Computed values

formula, theory, remark, "ETS − EIS, with the reactants adsorbed separately as the initial state [eV]"
surface step CH3C(C)CHC(CH3)CH2O* + O* → CH3C(C)CHC(CH3)CHO* + OH* on the (10-11) face of ruthenium, optB88-vdW//rev-vdW-DF2, the same calculation in rev-vdW-DF2 missed its lab check, 1.51
surface step CHC(O)O* + O* → CC(O)O* + OH* on the (321) face of molybdenum, r²SCAN+rVV10//rev-vdW-DF2, the same calculation in rev-vdW-DF2 missed its lab check, 1.20